Simulation summary

Task: estimate the HSE06 result for a (110)-oriented surface of HfZr2Ti2N5 (space group I4mm, no. 107) (slab thickness = 4.4 Å).
Answer: computed bandgap energy 0.00 eV

Q: What does HSE06 give for a (001)-oriented surface of K2NiF4-type dipotassium tetrafluorozincate (slab thickness = 13.0 Å)?
A: The computed bandgap energy is 6.35 eV.